Q: What does r²SCAN give for CoPd5Cu2 in I4/mmm?
A: The nearest neighbours (Co–Pd) is 2.67 Å, the nearest neighbours (Pd–Cu) is 2.67 Å and the nearest neighbours (Pd–Pd) is 2.67 Å.

Task: estimate the r²SCAN+U result for Fe5O7F3 in Pmn2_1, orthorhombic.
Answer: nearest neighbours (Fe–O) 1.86 Å and nearest neighbours (Fe–F) 2.06 Å

Q: What does r²SCAN give for MgRh2Zn8 in C2/m, monoclinic?
A: The nearest neighbours (Zn–Zn) is 2.48 Å, the nearest neighbours (Rh–Zn) is 2.52 Å and the nearest neighbours (Mg–Zn) is 2.76 Å.

Q: What does r²SCAN give for TlCuTcF6 in P312, trigonal?
A: The nearest neighbours (Tc–F) is 1.96 Å, the nearest neighbours (Cu–F) is 2.20 Å and the nearest neighbours (Tl–F) is 2.78 Å.

Q: What does r²SCAN give for Sc4Pd2CuIn in R-3m, rhombohedral?
A: The nearest neighbours (Sc–Cu) is 2.72 Å, the nearest neighbours (Sc–Pd) is 2.82 Å and the nearest neighbours (Sc–In) is 2.96 Å.

Task: estimate the r²SCAN result for La3Ga2Sn3 in Cmcm, orthorhombic.
Answer: nearest neighbours (Ga–Sn) 2.89 Å, nearest neighbours (Sn–Sn) 2.94 Å, nearest neighbours (La–Ga) 3.10 Å and nearest neighbours (La–Sn) 3.26 Å

Task: estimate the r²SCAN+rVV10 result for C6H8O4Zn in P2/c, monoclinic.
Answer: nearest neighbours (H–C) 1.09 Å, nearest neighbours (C–O) 1.26 Å and nearest neighbours (Zn–O) 1.95 Å

Q: What does r²SCAN give for Mn4NiZnN2 in P-6m2, hexagonal?
A: The nearest neighbours (Mn–N) is 2.00 Å, the nearest neighbours (Mn–Ni) is 2.53 Å and the nearest neighbours (Mn–Zn) is 2.71 Å.